With HSE06 hybrid DFT, we obtain for a Sr-for-Ba substitution (Sr_Ba) (site 2 of 2) in Ba₄NiSbO₈ (P2/m, No. 10) (1 out of 8) (remark: doubtful) a calculated largest Eg near the Fermi energy of 1.613 eV.